nickel platinum sulfide (NiPtS₂) (I4₁22, tetragonal) / PBEsol+DMFT / largest lasting moment of a d shell in the paramagnet: 0.283 μB / largest instantaneous moment of a d shell: 1.019 μB / mass enhancement of the quasiparticles: 1.562
La2Mn3RhP4 (P-4m2), V substituting for Mn (site 3 of 3), 1 in 9 / PBEsol / substitution energy: -0.06 eV
Sb₄Se₃ (R3̄m, rhombohedral) / r²SCAN+D3(BJ) / formation energy: -0.19 eV/atom
titanium vanadium chloride (TiVCl₆) (C2/m, monoclinic) / HSE06 / calculated widest gap near the Fermi level: 1.395 eV / calculated gap between filled and empty levels: 1.395 eV / largest spin moment on one atom: 2.323 μB
ordered Mg₁.₅Zn₀.₅In (P4/mmm, tetragonal) / MACE-MPA-0 (machine-learned potential) (remark: without LO-TO splitting) / highest zone-center phonon: 181 cm-1
calcium cobalt platinum silicide (Ca₂CoPt₃Si₄) (P4̄m2, tetragonal) / PBEsol / density of states within about 0.4 eV of the Fermi level: 0.464 states/eV per atom / spin polarisation near the Fermi level: 5.19 % / largest spin moment on one atom: 0.452 μB
Sr2Hg3Al (P-6m2) / PBEsol / volume: 26.9 Å³/atom
Rb2NaLiTe2 (P-4m2), neutral Li vacancy, 24-atom cell / LMBJ / net spin moment of the cell: 1 μB / largest spin moment on one atom: 0.134 μB
Ga3PSb2 (P3m1), (11-20) surface, 4.2 Å film / PBEsol / electron affinity: 3.85 eV
InGa4Al3N8 (P3m1), neutral In-on-Ga antisite (site 1 of 4), 48-atom cell / HSE06 / calculated widest gap near the Fermi level: 2.145 eV / calculated gap between filled and empty levels: 2.145 eV
Cs2Rh2NiS4 (Fmmm) / r2SCAN / largest spin moment on one atom: 0.685 μB
Ti₃NTe (Cmcm, orthorhombic), neutral titanium monovacancy (site 1 of 2), 30-atom supercell, referenced to the pure elements / r²SCAN+SOC (remark: doubtful: it includes the strain energy of another functional's geometry) / formation energy: 2.17 eV
YScAsTe(112̄0) surface (R3m, rhombohedral), 10.0 Å thick layer / r2SCAN / surface energy: 1.04 J/m2
V-Ni-Ga compound VNi₂Ga (P4/mmm, tetragonal) / PBEsol (remark: without LO-TO splitting) / highest zone-center phonon: 284 cm-1
SrRh₆SiAs₃ (P6̄m2, hexagonal), neutral rhodium self-interstitial, periodic cell with 33 atoms / mBEEF / density of states within about 0.4 eV of the Fermi level: 0.407 states/eV per atom
Fe-Pd-Cu compound FePd₃Cu (Cmcm, orthorhombic), (001) surface plane, 3.9 Å thick layer / LDA (remark: doubtful: it includes the strain energy of another functional's geometry) / surface energy: 2.17 J/m2
SnW2MoS8 (P-6m2), Cl substituting for S (site 2 of 4), 1 in 24 / r²SCAN+D3(BJ) / lattice constant a: 3.278 Å / lattice constant c: 24.57 Å / mean distance from the doped site to its 3 nearest neighbours: 2.520 Å / change in volume per atom: 0.229 %
Ru-Al compound Ru₅Al₆ (C2/m, monoclinic), neutral ruthenium monovacancy (site 3 of 3), periodic cell with 33 atoms / r2SCAN / density of states within about 0.4 eV of the Fermi level: 0.565 states/eV per atom
lanthanum nickel aluminum germanide (La₂NiAl₄Ge₂) (I4/mmm, tetragonal), (100) surface plane, 4.2 Å thick layer / PBEsol / surface energy: 1.26 J/m2
Ca-Au-Sn compound Ca₂Au₈Sn (P1̄, triclinic), neutral calcium monovacancy, 33-atom supercell, referenced to the pure elements / MACE-MPA-0 (machine-learned potential) / formation energy: 2.94 eV
Nb-Pt compound NbPt₂ (Immm, orthorhombic), (110) surface plane, 11.4 Å thick layer / WC (remark: doubtful: it includes the strain energy of another functional's geometry) / surface energy: 2.15 J/m2
Ba2PbSrO4 (Cmmm) / PBEsol / bulk modulus: 86 GPa
Ca-Pd-Ag compound Ca₅PdAg₄ (P4/mmm, tetragonal), (101) surface plane, 10.6 Å thick layer / r2SCAN / calculated band gap: 0.00 eV
Ti2Ni (I4/mmm), (100) surface, 13.4 Å film / PBEsol / density of states within about 0.2 eV of the Fermi level: 1.028 states/eV per atom